Computed values

Formula; Space group; System; Theory; Remark; Electronic DOS in a window of about ±0.4 eV centered on the Fermi energy [states/eV per atom]
Ba2MgCu2 intermetallic; No. 127; V(Cu)^{0}, 40-site supercell; HSE; doubtful: the cells may differ in a second way, such as a distortion that only some of them made, so their differences needn't come from the stated change; 0.637